{"formula": "non-crystalline In-Ga oxide of metal composition In:Ga = 1:2", "case": "O atom (bonded to 2 In and 1 Ga; 3.43 Å from the defect) at interstitial H (charge -1; as a hydroxyl; nearest metals Ga at 2.3 Å, Ga at 2.4 Å, Ga at 2.6 Å, Ga at 3.0 Å and In at 3.3 Å)", "xc": "r2SCAN meta-GGA", "remark": "such values missed their lab check; a learned potential made the glass; metals trap two of the electrons, and in HSE06 such forms are almost never as stable as charge +1", "¹⁷O quadrupole coupling C_Q (eQV_zz/h) [MHz]": 4.77, "electric-field-gradient (EFG) asymmetry η": 0.66}
{"formula": "Si-terminated bare CoSi2(111) surface (outermost trilayer Si-Co-Si)", "case": "surface Si atom (bonded to 3 Co and 2 Si, and to Cl of the adsorbate; level with the adsorbate-free surface's top heavy atom; one of 2 alike) beside intact adsorbed GaCl3, surface concentration Γ = 0.91 nm⁻²", "xc": "r2SCAN on r2SCAN+rVV10 geometries", "remark": "partly dissociated, with a bond stretched by over 18%; at best metastable, as a reacted form is lower", "ground-state partial charge on Si from Bader analysis [e]": 0.88, "atoms-in-molecules (AIM) charge on Si with the core vacancy present and its charge counted [e]": -0.05}
{"formula": "Pd2Si", "sg": "P-62m", "case": "Li migration by the vacancy mechanism, on Pd's site, paired with a vacancy of Pd", "xc": "RPBE on r2SCAN geometries", "remark": "not checked against measurements; the whole cell distorts, so it may depend on the cell's size; activation energies built on it missed their lab check", "in-plane migration barrier, (001) plane [eV]": 1.05, "upper bound on the migration barrier for three-dimensional diffusion [eV]": 1.27, "energy of the highest solute–vacancy exchange transition state above the lowest-energy solute–vacancy pair [eV]": 0.53}
{"formula": "NH3 adsorbate on Ru(0001) predosed with 1.3 cod per square nanometre", "case": "1.59 nm² cell, cod: 1,5-cyclooctadiene", "xc": "RPBE//rev-vdW-DF2", "remark": "the same calculation in rev-vdW-DF2 missed its lab check on clean surfaces", "adsorption energy E_ads (negative = bound) [eV]": -0.41}
{"formula": "hydroxylated (-111)-oriented monoclinic ZrO2 surface with 4.5 × 10¹⁴ bridging OH/cm²", "case": "band of the antisymmetric Si-C stretch of CH3 bonded to Si (mixed with the rock of CH3 bonded to Si; 2 modes per cell) at the reacting site after the step O-H* + SiMe3(NMe2) → O-SiMe3* + HNMe2, A_cell = 1.3 nm²", "xc": "r2SCAN+rVV10", "remark": "such values missed their lab check in r2SCAN+rVV10; the product may have lower forms", "lowest harmonic normal-mode frequency within the band [cm-1]": 683, "ω_harm (highest mode of the band) [cm-1]": 687}
{"formula": "4H-SiC", "case": "beryllium–titanium complex (Be_Si–Ti_Si), 4H polytype, charge -1, spin 1/2, on the hexagonal site of Si and the quasi-cubic site of Si, about C1 symmetry, nucleus: Si with 4 C at 1.86 to 1.90 Å, 1.86 Å from the atom with the most spin, the 3rd highest in isotropic coupling's size of 3 such", "xc": "HSE06 hybrid DFT", "remark": "the isotropic part lacks core polarization", "weakest principal silicon-29 hyperfine coupling [MHz]": 23.5, "²⁹Si principal hyperfine coupling constant (intermediate in magnitude) [MHz]": 23.9, "largest-magnitude principal component of A(²⁹Si) [MHz]": 25.7}
{"formula": "baddeleyite-type HfO2", "case": "niobium–zirconium complex (Nb_Hf–Zr_Hf), charge -1, spin 1, about C1 symmetry, nucleus: Hf with 7 O at 2.06 to 2.25 Å, 3.39 Å from the atom with the most spin", "xc": "DD-PBE0 on HSE06 geometries", "integrated spin magnetization in the atom's Voronoi volume [electrons]": 0.007}
{"formula": "wurtzite ZnO (0001) slab model (space group P63mc, 7 cation layers, no substrate)", "case": "2×2 cell, with 2 × (OH⁻ added on the positive face and H⁺ added on the negative face), doped with 1 Ga for Zn and 1 N for O per 36 Å² cell, dopants in the outermost cation layer at the polarization's negative face", "xc": "LDA on r2SCAN+rVV10 geometries", "remark": "the same calculation in r2SCAN+rVV10 missed its lab check", "Ga dopant segregation energy referenced to the mid-film position, negative for favorable segregation [eV per Ga]": -1.209}
{"formula": "restructured pre-fluorinated w-ZnO(10-10) carrying F, after O-to-F exchange of 1.5 O nm⁻² at 2 F per O removed", "case": "A = 1.34 nm² per surface cell", "xc": "r2SCAN+rVV10", "remark": "a rebuilt layer, which a real surface needn't reach", "E_vac(modified) − E_vac(unmodified), each relative to the potential deep in the slab [eV]": 0.19}
{"formula": "reaction [GeCl(H2O)2]⁺(aq) ⇌ [GeCl(OH)(H2O)](aq) + H⁺(aq)", "xc": "ωB97M-V/SMD//B3LYP-D4 with 12 explicit outer waters", "remark": "this method missed its lab check; the method's mean absolute error on like measurements is 1.6 log units", "negative base-10 logarithm of the acid dissociation constant at 25 °C": 1.3, "standard Gibbs free energy change for the reaction at 25 °C [kJ mol⁻¹]": 7.2}
{"formula": "bare (100)-oriented copper surface", "case": "ordered monolayer of the phosphonic acid C6H2F5O3P (R-PO(OH)2 → RPO3H* + ½ H2, R = pentafluorophenyl), 2-molecule cell, 3.94 molecules/nm²", "xc": "BEEF-vdW on rev-vdW-DF2 geometries", "remark": "this kind of calculation missed its lab check; such changes were mostly too negative", "work function shift relative to the uncoated surface [eV]": 0.14}
{"formula": "H-passivated Si(001)-2×1", "case": "band of the bend of SiH bonded to B and two Si (mixed with the rock of BH2 bonded to two Si; the higher in wavenumber of 2 such; one mode per cell) at the reacting site after the step BH3(g) + H* → BH2* + H2(g) (at a surface Si atom), A_cell = 2.4 nm²", "xc": "DFT (PBEsol)", "remark": "not checked against measurements; other bonds also changed, which the equation doesn't show; the product may have lower forms", "out-of-plane IR intensity per cell [km/mol]": 0.0}